1. TiMo₂WSe₈ (space group P3m1): DFT-LDA mean density of states in a window of roughly ±0.4 eV centred on E_F 0.167 states/eV per atom
2. Ga₂AlZn₃Hf (space group C2/m), C2/m chemical order, 33% hetero-pairs: r2SCAN+SOC mean density of states in a window of roughly ±0.4 eV centred on E_F 0.263 states/eV per atom
3. ZrInN₂ (space group P4/mmm): DFT-LDA mean density of states in a window of roughly ±0.4 eV centred on E_F 0.284 states/eV per atom
4. Nb2SSeTe2 (space group P3m1): rVV10 mean density of states in a window of roughly ±0.4 eV centred on E_F 0.789 states/eV per atom